Computed values

According to r²SCAN+rVV10, a slab model of the orthorhombic Pca21 HfO2 (010) surface (free-standing, 6 cation layers) (polar axis c, with 2 HF taken up on each face per 26 Å² cell) (remark: not checked against measurements) has a tensile (+) or compressive (−) surface stress along the cell's 5.04 Å axis of -0.98 N/m, a surface stress in the in-plane direction orthogonal to the 5.04 Å edge of the surface cell (positive values tensile) of -0.49 N/m and a magnitude of the shear component of the surface stress along the 5.04 Å axis of 0.00 N/m.